We ran GGA-PBE on D022 MoAl3 and found that its E_f is -0.26 eV/atom.